- Hf3W3C5 in Cm, monoclinic: r2SCAN formation enthalpy -0.58 eV atom⁻¹
- In2CS in P3m1, trigonal, biaxially strained by +1% in the ordered crystal's own (0001) plane: PBEsol cell length a 3.828 Å, lattice parameter c 6.588 Å